[DD-r²SCANH] LaAuO2 in R-3m, rhombohedral: calculated smallest direct gap = 4.462 eV
[r²SCAN] ZrNi2Cu in I-4m2, tetragonal: density of states within about 0.2 eV of the Fermi level = 0.281 states/eV per atom, mean Fermi velocity = 5.693 10⁵ m/s, Drude plasma energy (mean over directions) = 4.392 eV, Drude plasma energy (in the basal plane) = 4.922 eV, Drude plasma energy (along c) = 3.070 eV, resistivity times mean free path, ρλ (mean over directions) = 15.50 10⁻¹⁶ Ω m²